DFT results

formula; space group; theory; result
RhCu11; C2/m; r2SCAN; "lattice constant a 8.469 Å; lattice constant b 7.694 Å; lattice constant c 4.382 Å; density 9.501 g/cm³; mean distance to the nearest neighbour 2.514 Å; β of the conventional cell 101.0 °"
MgAs2O6; P-31m; MACE-MPA-0 (machine-learned potential); lowest optical phonon at the zone centre (negative if imaginary) 187.6 cm⁻¹